## VMgCaI6 (P312)
rVV10 results
formation energy: -1.39 eV per atom

## Ba2SrCa (F-43m)
rMS-RPBEl results
formation energy: 0.02 eV per atom

## Al4NP2As (Pm)
HSE06 results
remark: doubtful: it includes the strain energy of another functional's geometry
formation energy: -0.70 eV per atom

## GaNi4Ge3 (Im-3m)
optB86b-vdW results
formation energy: -0.16 eV per atom